At the PET-OMAD-S+D3(BJ) (machine-learned potential) level, hexagonal ordered AgGa$_{0.5}$Al$_{0.5}$O$_{2}$ (P-6m2, hexagonal) shows a volume of 11.2 Å^3/atom.

According to PET-OMAD-S (machine-learned potential), orthorhombic TaW$_{3}$N$_{4}$ (Amm2, orthorhombic) has a ΔH$_{f}$ of -0.57 eV atom⁻¹.